CdCl2H2O2Zn (P3m1) by r2SCAN -> lowest optical-branch frequency at the BZ center (negative for an imaginary mode) 30.72 cm-1, average high-frequency dielectric constant 3.352, zero-frequency electronic refractive index (directional average) 1.831, optical birefringence (extraordinary minus ordinary) -0.085